With RPBE against the same mixture relaxed again, we obtain for Y2PtAs2 in P6_3mc, no. 186 (compare: mixture) a RPBE energy relative to the mixture of competing phases of 29 meV atom⁻¹. With RPBE against the same mixture relaxed again, we obtain for TiV3Co2AlB12 in Imm2, no. 44 (compare: mixture) a RPBE energy relative to the mixture of competing phases of 29 meV atom⁻¹. With RPBE against the same mixture relaxed again, we obtain for ThCu5Sb3 in Cmcm, no. 63 (compare: mixture) a RPBE energy relative to the mixture of competing phases of 124 meV atom⁻¹. Calculations on Ti2NiB2 in Cmmm, no. 65 (compare: mixture) with RPBE against the same mixture relaxed again yield a RPBE energy relative to the mixture of competing phases of 21 meV atom⁻¹.